Calculated properties

Calculations on Ta5Fe(1 1 0) surface (P4/mmm, no. 123) (thickness t = 4.5 Å) with DFT (r2SCAN) (remark: doubtful) yield an electronic density of states near the Fermi level (within about 0.2 eV) of 1.058 states/eV per atom.
Calculations on the (10-10) surface of Ta3Nb3Pt2 (R32) (6.3 Å film) with HSE03 yield an electronic density of states near the Fermi level (within about 0.2 eV) of 0.815 states/eV per atom.
With vdW-DF, we obtain for PtNi6Zn2(1 0 0) surface (C2/m, no. 12) (thickness t = 3.8 Å) an electronic density of states near the Fermi level (within about 0.2 eV) of 1.399 states/eV per atom, a spin polarization ratio near the Fermi energy of -65.89 % and a maximum local spin moment of 0.715 Bohr magnetons.
With WC, we obtain for Mg4HfAg5(1 0 1) surface (P4/mmm, no. 123) (thickness t = 12.5 Å) an electronic density of states near the Fermi level (within about 0.2 eV) of 0.488 states/eV per atom.
With DFT (r2SCAN), we obtain for Ag5Cu4 (Fmmm, no. 69) an electronic density of states near the Fermi level (within about 0.2 eV) of 0.270 states/eV per atom.
With HISS, we obtain for the (10-11) surface of Ni4Zn (R-3m) (4.3 Å film) (remark: doubtful: the cells may be in different spin or electronic states, so their differences needn't come from the stated change) an electronic density of states near the Fermi level (within about 0.2 eV) of 0.253 states/eV per atom, a spin polarization ratio near the Fermi energy of -6.65 % and a maximum local spin moment of 0.988 Bohr magnetons.
Calculations on ordered Hf1.5Zr0.5Rh(1 1 0) surface (P4/mmm, no. 123) (thickness t = 6.9 Å) with BEEF-vdW yield an electronic density of states near the Fermi level (within about 0.2 eV) of 0.903 states/eV per atom.
Calculations on WPt3(1 0 0) surface (Pmmn, no. 59) (thickness t = 6.8 Å) with DFT (r2SCAN) yield an electronic density of states near the Fermi level (within about 0.2 eV) of 0.679 states/eV per atom.